Computed values

compound, symmetry, system, theory, result
ZnLa2P2Te, P-6m2, +0.75% biaxial strain in the (0001) plane, PBE, strain energy 0.757 meV/atom; ⟨σ∥⟩ (tension positive) 0.521 GPa
zinc-blende AlP, F-43m, +1.5% uniaxial strain along [001], LAK, strain energy 1.511 meV/atom; uniaxial stress σ (positive in tension) 1.585 GPa
ordered Mg₀.₇₅Hg₀.₂₅O, Cmmm, -0.75% biaxial strain in the (100) plane, SCAN, strain energy 1.246 meV/atom; ⟨σ∥⟩ (tension positive) -2.138 GPa
CN₃Zr₄, R3̄m, -0.75% biaxial strain in the (10-10) plane, PET-OMAD-S (machine-learned potential), strain energy 1.782 meV/atom; ⟨σ∥⟩ (tension positive) -3.191 GPa
low cristobalite (silicon dioxide), -, -1.5% uniaxial strain along [001], Vashishta (force field), strain energy 0.247 meV/atom; uniaxial stress σ (positive in tension) -0.373 GPa
InN₇Sc₃Y₃, R3m, "+1.5% biaxial strain in the (0001) plane, other dimensions held", PBEsol, strain energy 7.822 meV/atom; ⟨σ∥⟩ (tension positive) 6.551 GPa
ClCuFH, R3m, "+2% biaxial strain in the (0001) plane, other dimensions held", PET-MAD-S 1.6+D3(BJ) (machine-learned potential), strain energy 4.042 meV/atom; ⟨σ∥⟩ (tension positive) 1.865 GPa
FePd2Pt, Pmmm, -0.8% uniaxial strain along [010], EAM (force field), strain energy 0.314 meV/atom; uniaxial stress σ (positive in tension) -0.895 GPa